Computed values

Q: What does DFT-HSE06 give for Mg₂Cu₃Sb (space group P3̄m1)?
A: The minimum optical phonon frequency ω_min at the Γ point (imaginary modes negative) is 47.32 cm^-1.

Task: estimate the rMGGAC result for PbGeSi4 (space group P3m1).
Answer: computed smallest direct gap 0.468 eV